DFT results

1. lanthanum chromite (space group R-3c, rhombohedral): r2SCAN+U magnetic moment 0.00 μ_B/atom
2. Gd<sub>4</sub>PbSb<sub>2</sub> (space group I-42d, tetragonal), (001)-oriented surface: r2SCAN+rVV10 surface energy 1.16 J m-2
3. NaPt<sub>2</sub>Zn<sub>4</sub> (space group P4<sub>2</sub>/mnm, tetragonal): DFT-r2SCAN average volume per atom 16.7 Å³/atom
4. Ti2TaC2 (space group C2/c), dilute Au solute: DFT-r2SCAN solution energy of Au relative to its pure element 3.38 eV, E<sub>sol</sub>(Au) at the solubility limit 4.27 eV, volume change per Au solute atom -0.2 Å3
5. Hg<sub>2</sub>Cd<sub>3</sub>SeS<sub>4</sub> (space group I-4m2, tetragonal), (101)-oriented surface: r2SCAN+rVV10 surface energy 0.53 J m-2
6. Ag<sub>2</sub>CdSnSeS<sub>3</sub> (space group Cm, monoclinic): DFT-HSE06 calculated bandgap energy 1.16 eV
7. BaWO4 (space group P21/c): DD-r2SCANH with spin-orbit coupling calculated bandgap energy 6.15 eV
8. Pd<sub>5</sub>SbSe (space group P4/mmm, tetragonal): DFT-r2SCAN density ρ 10.31 g/cc, decomposition energy ΔE<sub>d</sub> (compound minus competing phases) 79 meV per atom, atomisation energy per atom 3.94 eV per atom, electronic DOS g(E<sub>F</sub>) 0.66 per eV per atom
9. Sc<sub>2</sub>FeGa<sub>8</sub> (space group P4/mmm, tetragonal): DFT-r2SCAN maximum local magnetic moment 1.88 Bohr magnetons, magnetization 0.00 T, absolute spin polarisation at the Fermi level 0.00 %, energetic preference for ferromagnetism over the lowest-lying alternative ordering -828 meV per magnetic atom
10. monoclinic KBiP2S6(10-2) surface (space group P21, No. 4): r2SCAN+rVV10 surface energy 0.32 J m-2
11. ZrMnGe<sub>2</sub> (space group P1, triclinic), ISPIN = 1: DFT-r2SCAN formation enthalpy -0.34 eV per atom
12. Y2Zn2Te (space group P-6m2): DFT-r2SCAN magnetic moment 0.00 μ_B/atom
13. ZnMnS<sub>2</sub> (space group P3m1, trigonal): r2SCAN+rVV10 magnetic moment 0.00 μ_B/atom
14. Nb<sub>48</sub>NiSi<sub>15</sub> (space group P1, triclinic), (1-10)-oriented surface, ISPIN = 1: DFT-r2SCAN surface energy 2.20 J m-2
15. Pd<sub>2</sub>Cu<sub>5</sub> (space group C2/c, monoclinic), (010)-oriented surface: DFT-r2SCAN work function φ 4.84 eV
16. TaRu7 (space group P-6m2), dilute Fe solute: DFT-r2SCAN solution energy of Fe relative to its pure element 0.23 eV, E<sub>sol</sub>(Fe) at the solubility limit 0.41 eV, volume change per Fe solute atom -5.5 Å3
17. SnIrSe (space group P2<sub>1</sub>/c, monoclinic): DFT-r2SCAN formation energy of the most stable exchange antisite pair 4.68 eV
18. diamond-cubic germanium (space group Fd-3m, cubic): DFT (LDA) G-modulus 51 GPa, Young's modulus E 124 GPa; vs experiment: shear modulus = 54.8 GPa, Young's modulus = 133 GPa (single crystal, 298 K, whisker, along its axis)
19. CsNaS (space group P4/nmm, tetragonal): DFT-HSE06 calculated bandgap energy 3.61 eV
20. Ba<sub>7</sub>SrLa<sub>16</sub>Cu<sub>4</sub>Pt<sub>4</sub>O<sub>40</sub> (space group C2/m, monoclinic): r2SCAN+U formation enthalpy -2.97 eV per atom
21. lime (calcium oxide): HSE06 with spin-orbit coupling where it matters, over all directions electron effective mass m* 0.55 mₑ; vs experiment: CaO (phase not stated): electron mass = 0.5 m_e (700 K, Hall mobility)
22. BeCu$_{4}$Er (space group P-6m2): DFT-r2SCAN formation enthalpy -0.18 eV per atom
23. CaCu (space group Cmcm), (111) surface: DFT-r2SCAN work function φ 3.04 eV
24. HfOsGe (space group P-62m, hexagonal): DFT-r2SCAN G-modulus 110 GPa, Young's modulus E 283 GPa